Calculated properties

- CdZn4O5 in I4/mmm, tetragonal, +2% biaxial strain parallel to (001), zero out-of-plane strain: SCAN+rVV10 computed smallest direct gap 1.772 eV
- Sr2AuAsO6 in C2/m, monoclinic: MACE-MPA-0 (machine-learned potential) (remark: without LO-TO splitting) highest zone-center phonon 641 cm⁻¹
- Cu2ZnSiO4 in C2/m, monoclinic: GAM volume 11 Å³ per atom
- CoRu2Pd in P4/mmm: PBEsol magnetocrystalline anisotropy per volume (positive for an easy axis) -0.230 MJ/m³, orbital moment of the most magnetic element 0.033 μB, Poisson's ratio (Hill average) 0.285, longitudinal speed of sound in a polycrystal 6.298 km/s, transverse speed of sound in a polycrystal 3.452 km/s, elastic Debye temperature 489.4 K